When the (100) facet of TeF4 in P212121, #19 is calculated with r2SCAN+rVV10, the surface energy γ is 0.31 J/m².
When the (10-1) surface of AgBi3S5 in C2/m is calculated with r2SCAN+rVV10, the surface energy γ is 0.55 J/m².
We ran r2SCAN+rVV10 on the (0001) facet of In3Se4 in R-3m, #166 and found that its surface energy γ is 0.14 J/m².
We ran r²SCAN on the (110) surface of K2AgP in Cmcm and found that its surface energy γ is 0.39 J/m².
When the (331) facet of GaPt7 in Fm-3m, #225 is calculated with r²SCAN, the surface energy γ is 1.74 J/m².
When the (210) facet of ordered Mg0.75Hg0.25O in Pmn21, #31 is calculated with r²SCAN, the surface energy γ is 1.16 J/m².
We ran r²SCAN on the (311) facet of zincochromite (Cr2ZnO4) (remark: may be polar) and found that its surface energy γ is 1.93 J/m².
We ran r²SCAN on the (110) facet of BaTlNaO3 in Cc, #9 and found that its surface energy γ is 0.61 J/m².